Simulation summary

formula; space group; case; method; remark; result
Ga3Al2PAs4; R3m, #160; -1.6% uniaxial strain parallel to [11-20]; GGA-PBEsol; -; lowest optical phonon at the zone centre (negative if imaginary) 44.71 cm⁻¹
ScAl4Sb5; I-4, #82; -; SevenNet-l3i5 (machine-learned potential); without LO-TO splitting; top optical phonon 269 cm⁻¹
ordered Ga0.2Al0.8As; Imm2, #44; -; GGA-PBEsol; without LO-TO splitting; top optical phonon 361 cm⁻¹
LaHfNi2; Amm2, #38; -; HSE; -; energy of formation -0.3 eV per atom
CsPbSb; P3m1, #156; -; PET-MAD-S 1.6 (machine-learned potential); -; volume 43 Å³ per atom
Pd3PtAg2S6; P-3m1, #164; at p = 8 GPa; PET-OMat-S (machine-learned potential); without LO-TO splitting; top optical phonon 358 cm⁻¹
Zr2VWCo2Si4; C222, #21; -; AM05; doubtful: it includes the strain energy of another functional's geometry; energy of formation -0.5 eV per atom
Ru5Ga; Cmmm, #65; -; GGA-PBEsol; -; energy of formation 0.1 eV per atom
orthorhombic V2O5; Pmmn, #59; biaxial ε_∥ = +1.5%, (100) plane; MS1; -; "energy relative to the unstrained cell 2.503 meV/atom; mean in-plane stress, positive in tension 1.553 GPa"
Cs2SiCl5Br; I4mm, #107; in the Cs2GeCl5Br lattice; r²SCAN; -; "mean distance to the nearest neighbour 2.578 Å; mean distance from the Si site to its 6 nearest neighbours 2.266 Å"
CaGeP2; I-42d, #122; -; r²SCAN; -; calculated smallest direct gap 1.920 eV
InGa2Al3P6; P-4m2, #115; -; LAK; -; hole mass (harmonic mean over directions) 0.346 m_e